Calculated properties

MnCr2WO8 (#65) / DFT (r2SCAN) / cell length a 6.367 Å / unit cell dimension b 6.468 Å / lattice parameter c 5.918 Å / density ρ 6.415 g/cm^3 / average nearest-neighbor distance 1.918 Å / average distance from Cr to its 6 nearest neighbors 1.962 Å
Fe2AlGe (#123) / hybrid DFT (HSE06) / DOS near EF (about ±0.4 eV) 0.296 states/eV per atom / spin polarization around the Fermi energy -67.21 % / highest spin magnetic moment among all atomic sites 0.468 μB
inverse trirutile WV2O6(001) surface, film thickness 8.6 Å / DFT (PBEsol) / surface energy per unit area 1.35 J/m^2
NaIn2I3(001) surface (#71), film thickness 21.5 Å / TM (remark: doubtful: it includes the strain energy of another functional's geometry) / surface energy per unit area 0.16 J/m^2
Ca5Au4Ge (P4/mmm), (110) surface, 5.0 Å film / r²SCAN+SOC (remark: doubtful: it includes the strain energy of another functional's geometry) / surface energy per unit area 0.68 J/m^2
InGa4N5 (#44), O atom occupying a N lattice site (ON) (next to 2 Ga and 2 In), site fraction 1/15 / hybrid DFT (HSE06) (remark: doubtful: it includes the strain energy of another functional's geometry) / substitution energy -1.26 eV
TiTaZnC(11-20) surface (#160), film thickness 6.1 Å / GAM (remark: doubtful: it includes the strain energy of another functional's geometry) / surface energy per unit area 2.53 J/m^2
Pt4NiAu(101) surface (#123), film thickness 10.7 Å / DFT (PBEsol) / total magnetic moment per atom 0.27 μB per atom
Mg9In2Al (#123), neutral Al on the In site (AlIn), supercell of 48 atoms / DFT (r2SCAN) / average outward breathing displacement of the defect's nearest neighbours -0.042 Å / max. displacement of host atoms 0.043 Å
Sr2Ag2ZrSe5 (#12) / DFT (PBEsol) / V/N 24.5 Å^3/atom
CsRbTe3 (Cmc21), (110) surface, 13.7 Å film / DFT (PBEsol) / ionisation energy 3.99 eV
FeSi-type RuSi (#198), vanadium atom occupying a Ru lattice site, site fraction 1/16 / r²SCAN+rVV10 / total magnetic moment per cell 2.997 μB / highest spin magnetic moment among all atomic sites 1.743 μB
Fe2Mo (P63/mmc), (10-10) surface, 4.0 Å film / HSEsol (remark: doubtful: it includes the strain energy of another functional's geometry) / surface energy per unit area 2.65 J/m^2
TiTa2NbMo4(11-20) surface (#166), film thickness 9.0 Å / DFT (PBEsol) / DOS near EF (about ±0.2 eV) 0.971 states/eV per atom
Rb2SrSn2Se4 (#12) / rev-vdW-DF2 / me* 0.30 m₀
TaV2N(001) surface (#12), film thickness 5.6 Å / DFT (r2SCAN) / DOS near EF (about ±0.2 eV) 0.674 states/eV per atom / spin polarization around the Fermi energy -17.03 % / highest spin magnetic moment among all atomic sites 2.280 μB